Computed values

- Si: the Si(001) surface with 4 Cl and 2 Si added, structure f34b58: PBEsol energy difference ΔE with respect to the starting configuration -0.56 eV
- HfO2: monoclinic HfO2 with 1 F and 2 H added, and 1 O removed, in charge state +1, structure 8072a8: PBEsol energy difference ΔE with respect to the starting configuration -1.25 eV